RPBE//rev-vdW-DF2 predicts that the elementary step HCHO(ad) → CH$_{2}$(ad) + O(ad) on acac-modified Rh(111) (ligand density 1.9 nm⁻²) (1.57 nm² cell, acac: acetylacetonate) has an activation energy (E$_{a}$) relative to the adsorbed reactant state of 1.15 eV and a reverse barrier height, E$_{b}$,rev, from products at infinite separation on the surface of 1.02 eV.
RPBE//rev-vdW-DF2 gives the reaction SiH2I2* → SiHI2* + H* on Ni-terminated δ-Ni2Si(100) (axes b < a < c) precovered with 2.9 CH2CHCH2 per nm² (1.05 nm² cell) (remark: the layer rearranges into a higher form than its reference, and a lower one may exist; it may split as it lands; the top lies below the separated reactants or products) an activation energy (E$_{a}$) relative to the adsorbed reactant state of 0.08 eV.
r2SCAN+rVV10//rev-vdW-DF2 gives the reaction Al(iPr-amd)(CH$_{3}$)* → Al(CH$_{3}$)* + iPr-amd* on Al-terminated NiAl(100) (iPr-amd: N,N'-diisopropylacetamidinate) (remark: the same calculation in rev-vdW-DF2 missed its lab check; DFT didn't follow the whole path) an activation energy (E$_{a}$) relative to the adsorbed reactant state of 1.09 eV.
rev-vdW-DF2 predicts that the reaction SiH3Cl* → SiH3* + Cl* on Si-terminated PtSi(011) (axes b < a < c) precovered with 17.7 Pt per nm² (1.58 nm² cell) (remark: this method missed its lab check on clean surfaces' barriers; an adsorbed state may be short-lived; it may split as it lands; the path may rise further; only an estimate, as no saddle converged; further bonds break past the saddle; the top lies below the separated reactants or products) has an activation energy (E$_{a}$) relative to the adsorbed reactant state of -0.04 eV.